Computed values

According to harmonic transition-state theory on rev-vdW-DF2, *CH3CHCH2 → *CH3CHCH + *H over Ir(100) (remark: this method missed its lab check on barriers) has a log10(k_f/s⁻¹) at 200 °C of 10.6, a log10(k_f/s⁻¹) at 300 °C of 11.0, a log10(k_f/s⁻¹) at 400 °C of 11.4, a log10 k_b (s⁻¹ per site, unit coverages) at 300 °C of 7.1 and a reactive sticking coefficient at 300 °C (log10) of 0.0. According to harmonic transition-state theory on RPBE//rev-vdW-DF2, CHC* dissociation into CH* and C* on the Al-terminated NiAl(100) surface has a log10(k_f/s⁻¹) at 200 °C of -2.5, a log10(k_f/s⁻¹) at 300 °C of 0.2, a log10(k_f/s⁻¹) at 400 °C of 2.1 and a log10 k_b (s⁻¹ per site, unit coverages) at 300 °C of -7.4.